{"compound": "BiGaTa2Se8", "space_group": "P2", "system": "freestanding sheet, 1-layer", "method": "GGA-PBE", "remark": "doubtful: it includes the strain energy of another functional's geometry", "energy of formation [eV per atom]": -0.55}
{"compound": "SnSi7", "space_group": "P-43m", "method": "GGA-PBE", "energy of formation [eV per atom]": 0.08}
{"compound": "CoPI", "space_group": "Pca21", "system": "sheet, 1 layer", "method": "rev-vdW-DF2", "remark": "doubtful: the cells may differ in a second way, such as a distortion that only some of them made, so their differences needn't come from the stated change", "energy of formation [eV per atom]": -0.18}
{"compound": "Ta5Sb4", "space_group": "I4/m", "method": "r²SCAN+rVV10", "remark": "doubtful: it includes the strain energy of another functional's geometry", "energy of formation [eV per atom]": -0.21}
{"compound": "Ir2Se3 (iridium sesquiselenide)", "space_group": "Pbcn", "method": "GGA-PBE", "remark": "doubtful: it includes the strain energy of another functional's geometry", "energy of formation [eV per atom]": -0.22}
{"compound": "rhombohedral cesium trichlorogermanate", "method": "SCAN", "remark": "doubtful: it includes the strain energy of another functional's geometry", "energy of formation [eV per atom]": -1.56}
{"compound": "ZrFe6Si5Ge", "space_group": "P-6m2", "method": "GGA-PBEsol", "remark": "not the ground state", "energy of formation [eV per atom]": -0.55}
{"compound": "Fe4TeS7", "space_group": "R3", "method": "GGA-PBEsol", "remark": "doubtful: it includes the strain energy of another functional's geometry", "energy of formation [eV per atom]": -0.55}
{"compound": "HfZrTa2Te8", "space_group": "P2/m", "method": "PBE+D3(BJ)", "energy of formation [eV per atom]": -0.56}
{"compound": "HfZrTi2O8", "space_group": "I-4", "method": "WC", "remark": "doubtful: it includes the strain energy of another functional's geometry", "energy of formation [eV per atom]": -3.35}
{"compound": "Hg3Zn3Te5Se", "space_group": "P31m", "method": "GGA-PBEsol", "energy of formation [eV per atom]": -0.26}
{"compound": "RuSe2 (ruthenium diselenide)", "space_group": "Pnnm", "method": "GGA-PBE", "energy of formation [eV per atom]": -0.41, "measured": "RuSe2 (Pa-3): formation enthalpy = -175.3 kJ/mol (298.15 K, weighted average of second- and third-law evaluations, selenium vapour pressure)"}
{"compound": "delafossite silver indium oxide", "method": "vdW-DF-cx", "remark": "doubtful: it includes the strain energy of another functional's geometry", "energy of formation [eV per atom]": -1.13}
{"compound": "Zn2SSe", "space_group": "Cm", "method": "PET-OMAD-S (machine-learned potential)", "energy of formation [eV per atom]": -0.74}
{"compound": "BaZrPI", "space_group": "R3m", "method": "GGA-PBEsol", "energy of formation [eV per atom]": -1.18}
{"compound": "BaNbS3", "space_group": "P63/mmc", "method": "GGA-PBEsol", "energy of formation [eV per atom]": -1.56}
{"compound": "Pb5SSe4", "space_group": "Immm", "method": "GGA-PBE", "energy of formation [eV per atom]": -0.56}
{"compound": "Ni2GeSi", "space_group": "Pmm2", "method": "GGA-PBE", "energy of formation [eV per atom]": -0.31}
{"compound": "SnBiSbTe4", "space_group": "R3m", "method": "LDA", "energy of formation [eV per atom]": -0.20}
{"compound": "In3Ga3Se5Te", "space_group": "Cm", "method": "MACE-MPA-0+D3(BJ) (machine-learned potential)", "energy of formation [eV per atom]": -0.50}
{"compound": "SnSi2Ge3", "space_group": "P3m1", "method": "PET-OMAD-S (machine-learned potential)", "energy of formation [eV per atom]": 0.07}
{"compound": "HfZrO4 (hafnium zirconate)", "space_group": "I41/a", "method": "GGA-PBEsol", "remark": "doubtful: it includes the strain energy of another functional's geometry", "energy of formation [eV per atom]": -3.52}
{"compound": "YSc2Al2N5", "space_group": "C2/m", "method": "LDA", "remark": "doubtful: it includes the strain energy of another functional's geometry", "energy of formation [eV per atom]": -1.86}
{"compound": "Ti3TaAl8", "space_group": "Cm", "method": "GGA-PBE", "remark": "doubtful: it includes the strain energy of another functional's geometry", "energy of formation [eV per atom]": -0.39}